DFT results

methylated amorphous SiO2 with 2.8 × 10¹⁴ Si-CH3/cm² and 1.4 × 10¹⁴ OH/cm² (SiOCH model), reaction O-H* + RuCpEt(CO)2 → O-RuEt(CO)2* + CpH (RuCpEt(CO)2 = dicarbonyl(cyclopentadienyl)(ethyl)ruthenium) at a full inhibitor layer of acetic acid (bound by AcOH + OH* → C2H3O2* + H2O; 0.7 per nm²), 1.45 nm² of surface per supercell
functional: rev-vdW-DF2//r2SCAN+rVV10
remark: not checked against measurements; one patch of a glass that a learned potential made; the slab may have a lower form
TS energy relative to separated reactants: 1.23 eV
transition-state energy relative to the adsorbed state: 1.76 eV
transition-state energy difference between the inhibited and uninhibited surfaces (inhibited − uninhibited, each at its best site): 0.63 eV
adsorbed-product state energy with respect to the isolated reactants: 0.98 eV
ΔEr for non-interacting reactants going to non-interacting products: 1.90 eV